First-principles data

| compound | case | theory | remark | Bader charge of Ru (ground state) [e] | Bader charge of Ru (with the core hole, counting its charge) [e] |
|---|---|---|---|---|---|
| bare RuAl(110) | surface Ru atom (bonded to 6 Al and 4 Ru, and to 2 C and Ni of the adsorbate; 0.2 Å above the adsorbate-free surface's top heavy atom; one of 2 alike) beside intact adsorbed NiCp2, coverage 1.00 per nm² | r²SCAN on r²SCAN+rVV10 geometries | partly dissociated, with a bond stretched by over 18% | -1.35 | -1.27 |
| Ru(0001)-p(2×2)-O (θ = 1/4, hcp sites) | surface Ru atom (bonded to O and 9 Ru, and to Ru of the adsorbate; 1.1 Å below the adsorbate-free surface's top heavy atom) beside the adsorbed product of the step RuCp2 → Ru(C5H5)* + C5H5*, coverage 0.99 per nm² | r²SCAN on r²SCAN+rVV10 geometries | the product may have lower forms | 0.19 | -0.13 |